wurtzite AlP(11-20) surface (space group P63mc, hexagonal), 7.7 Å film by MACE-MPA-0 (machine-learned potential) -> surface energy γ 0.8 J/m2
W2S3Se (space group Pm, monoclinic), two-dimensional crystal, 1 layer by PBE+D3(BJ) -> cleaving energy 0.6 J/m2
NbWTe4 (space group Cm, monoclinic), two-dimensional crystal, 4 layers by r2SCAN meta-GGA -> electron work function 5.0 eV
NaLiO4 (space group P2/m) by DFT (PBEsol) -> length of lattice vector a 3.997 Å, b-axis length 3.307 Å, lattice parameter c 4.892 Å, theoretical density 2.412 g cm⁻³, mean nearest-neighbor separation 1.616 Å, conventional unit cell angle β 90.53 degrees
Sr3CaPd4In2 (space group P1) by DFT-LDA -> V/N 23 A^3/atom
SrCuP (space group P63/mmc, hexagonal), neutral copper self-interstitial (Cu(i)), 24-atom cell, from the pure elements by DFT (PBEsol) -> formation enthalpy 2.5 eV
Ru4Te5Se3 (space group R3, rhombohedral) by PET-OMat-S (machine-learned potential) -> E_form -0.3 eV/atom
rock salt RbBr(110) surface, 12.1 Å film by DFT (PBEsol) -> theoretical min. direct gap 3.764 eV [observed: bulk RbBr (rock salt, Fm-3m): band gap 7.2 eV (mostly low-temperature values)]
TiTaSi4 (space group Amm2, orthorhombic), silicon-site germanium (Ge(Si)) (site 4 of 4), 5% Ge by r2SCAN meta-GGA -> electronic DOS in a window of about ±0.4 eV centered on the Fermi energy 0.393 states/eV per atom
MgZnI4 (space group P2/m) by HSE06@PBE -> theoretical bandgap 2.9 eV
TaNbS4, two-dimensional crystal by DFT (PBEsol) (remark: doubtful: the cell and its end members may not have kept one structure) -> mixing energy relative to isostructural TaS2 and NbS2 sheets -2.334 meV per atom
Zr2N (space group P42/mnm, tetragonal), nitrogen-site sulfur (S(N)), 1 in 8 by DFT-LDA (remark: doubtful: it includes the strain energy of another functional's geometry) -> ΔE_sub 1.5 eV
NiCu2Au (space group P2/m, monoclinic) by EAM (force field) -> bulk elastic modulus 112 GPa
hcp Al, indium on a lattice site (In(Al)), 1 in 48 by r2SCAN meta-GGA (remark: doubtful) -> electronic DOS in a window of about ±0.4 eV centered on the Fermi energy 0.345 states/eV per atom
pyrochlore La2Ti2O7 by DFT (PBEsol) (remark: doubtful: it includes the strain energy of another functional's geometry) -> E_form -3.4 eV/atom
CdTeMoO6 (space group P-421m), sheet, 2 layers by r²SCAN+D3(BJ) -> theoretical bandgap 3.4 eV [observed: bulk CdTeMoO6 (tetragonal, P-421m): band gap 3.59 eV]
In2Ga2SSe3 (space group P3m1), Zn substituting for Ga (site 2 of 2), 1 in 8 by r²SCAN+rVV10 (remark: doubtful: the moment doesn't fit the electron count, so bands are partly filled on this k-mesh) -> theoretical largest Eg near the Fermi energy 0.693 eV, theoretical energy separation between the highest filled and lowest empty states 0.000 eV
chalcopyrite MgSiP2 by r2SCAN meta-GGA -> GH 38.43 GPa, modulus of elasticity (Hill average) 99.38 GPa, elastic modulus C11 130.7 GPa, elastic modulus C12 54.84 GPa, elastic modulus C13 66.88 GPa, elastic modulus C33 89.99 GPa
PdPt3Si4 (space group Amm2), Co substituting for Pt (site 2 of 2), 16.7% Co by WC -> electronic DOS in a window of about ±0.4 eV centered on the Fermi energy 0.153 states/eV per atom
Zn2GaAl3O8 (space group R-3m), neutral O vacancy (next to 3 Al and 1 Zn), 28-atom cell, from the pure elements by DFT (PBE) (remark: doubtful: it includes the strain energy of another functional's geometry) -> formation enthalpy 5.7 eV
K2ZrF6 (space group C2/c, monoclinic) by SevenNet-l3i5 (machine-learned potential) -> E_form -3.4 eV/atom
corundum-type In2O3(0001) surface, 9.7 Å film by r2SCAN meta-GGA -> CBM depth below vacuum 4.9 eV [observed: In2O3 (Ia-3): electron affinity 4.5 eV]
CrOCl (space group Pmmn, orthorhombic), two-dimensional crystal, 1 layer by LDA+U -> largest single-site spin moment (m_max) 3.014 μB
W2Mo2GeSi7 (space group Pm, monoclinic), neutral germanium-on-molybdenum antisite (Ge(Mo)) (site 2 of 2), 24-atom cell by DFT (PBEsol) -> average outward movement of the atoms coordinating the defect site 0.060 Å, largest host-atom relaxation distance 0.091 Å
CsCl, (110) thin film, about 8 Å thick by DFT (PBE) -> theoretical min. direct gap 4.447 eV
MgZn5S4Te2 (space group P3m1, trigonal), neutral sulfur vacancy defect (Vac(S)) (site 2 of 4), 36-atom cell by DFT (PBEsol) -> theoretical largest Eg near the Fermi energy 0.317 eV, theoretical energy separation between the highest filled and lowest empty states 0.317 eV
Ga2AlAs3 (space group Cm, monoclinic), neutral arsenic vacancy defect (Vac(As)) (next to 1 Al and 3 Ga), under -1% of biaxial strain in the (001) plane, 30-atom cell, from the pure elements by PET-OMat-S (machine-learned potential) -> formation enthalpy 2.9 eV
SnSiO4 (space group Pmn21, orthorhombic) by DFT (PBE) -> mean high-frequency relative permittivity 4.139
RuFe (space group Pm-3m), (110) surface, 6.3 Å film by DFT (PBE) -> surface energy γ 2.3 J/m2
orthorhombic Ag3Sn by DFT (PBE) -> electronic DOS in a window of about ±0.4 eV centered on the Fermi energy 0.286 states/eV per atom
Mg2Zn6S6SeTe (space group Cm, monoclinic) by SevenNet-l3i5+D3(BJ) (machine-learned potential) -> V/N 22 A^3/atom
B20 CoGe (space group P213), (001) surface, 9.1 Å film by SCAN -> electron work function 4.6 eV